DFT results

In-doped Si (Fd-3m, 3.9×10²⁰ cm⁻³, 0.781 at.% substitutional In), periodic arrangement of neutral dopant atoms, cell size and shape as in the undoped r2SCAN bulk
functional: r²SCAN
remark: the same calculation in HSE06 missed its lab check
change from spin-orbit coupling in the optical effective mass (undoped host with as many holes in rigid bands): 3 %

In$_2$O$_3$ (Ia-3) doped with lead to 4.8×10²⁰ cm⁻³ (1.56% of the indium sites), neutral periodic dopants (6 O neighbours), undoped r2SCAN lattice, 2 site symmetry
functional: r²SCAN
remark: the same calculation in HSE06 missed its lab check; another form is close in energy, and other methods may prefer it
change from spin-orbit coupling in the optical effective mass (undoped host with as many electrons in rigid bands): 0.0 %

F-43m phase of BAs with Se-for-As substitution at 3.12% of the As positions (doping level 1.1×10²¹ cm⁻³), periodic arrangement of neutral dopant atoms, cell size and shape as in the undoped r2SCAN bulk
functional: r²SCAN
remark: the same calculation in HSE06 missed its lab check
change from spin-orbit coupling in the optical effective mass (undoped host with as many electrons in rigid bands): 0.0 %

β-Ga$_2$O$_3$:Ce (C2/m, [Ce] = 6.3×10²⁰ cm⁻³, on 1.67% of Ga sites), ordered neutral dopant array, site with 6 oxygen neighbours, undoped r2SCAN cell
functional: r²SCAN
remark: the same calculation in HSE06 missed its lab check; dopant states pin the Fermi level, so the carrier count is an estimate
change from spin-orbit coupling in the optical effective mass (undoped host with as many electrons in rigid bands): 0.0 %

InN:Sn (P63mc, [Sn] = 2.0×10²¹ cm⁻³, 6.25% of In sites), periodic arrangement of neutral dopant atoms, cell size and shape as in the undoped r2SCAN bulk
functional: r²SCAN
remark: the same calculation in HSE06 missed its lab check
change from spin-orbit coupling in the optical effective mass (undoped host with as many electrons in rigid bands): 0.0 %

GaAlAs2 (P-4m2) with Mg on 12.5% of the Ga sites (1.4×10²¹ cm⁻³), ordered alloy, periodic array of neutral dopants, at the undoped r2SCAN lattice
functional: r²SCAN
remark: the same calculation in HSE06 missed its lab check
change from spin-orbit coupling in the optical effective mass (undoped host with as many holes in rigid bands): 19 %

beryllium-doped cubic BN (space group F-43m), 6.25% B-site substitution, 5.3×10²¹ cm⁻³, periodic arrangement of neutral dopant atoms, cell size and shape as in the undoped r2SCAN bulk
functional: r²SCAN
remark: the same calculation in HSE06 missed its lab check
change from spin-orbit coupling in the optical effective mass (undoped host with as many holes in rigid bands): 0.0 %